At the WC level, the (001) surface of Pb (Fm-3m) (14.8 Å film) (remark: doubtful: it includes the strain energy of another functional's geometry) shows an E_surf of 0.40 J/m^2. Experiment gives Pb (fcc, Fm-3m) a mean surface energy of 0.56 J/m².
According to SevenNet-0 (machine-learned potential), a tetragonal CuAl3(110) slab (P4/mmm) (5.9 Å thick layer) has an E_surf of 0.77 J/m^2.
According to MACE-MPA-0 (machine-learned potential), a cubic gallium nitride(110) slab (7.9 Å thick layer) has an E_surf of 1.55 J/m^2.
At the DFT (PBE) level, a trigonal In3PSb2(11-20) slab (P3m1) (4.5 Å thick layer) shows an E_surf of 0.29 J/m^2.
At the PET-MAD-S 1.6 (machine-learned potential) level, a rhombohedral InGaAsSb(11-20) slab (R3m) (4.4 Å thick layer) shows an E_surf of 0.47 J/m^2.
At the PBE+D3 level, the (001) surface of CsGaS2-mC16 (C2/c) (5.5 Å film) (remark: doubtful: it includes the strain energy of another functional's geometry) shows an E_surf of 0.45 J/m^2.
At the DFT (PBEsol) level, a CaF2-type cobalt disilicide(111) slab (6.1 Å thick layer) shows an E_surf of 1.65 J/m^2.
According to optB88-vdW, a tetragonal IrPt3(110) slab (P4/mmm) (4.0 Å thick layer) (remark: doubtful: it includes the strain energy of another functional's geometry) has an E_surf of 2.25 J/m^2.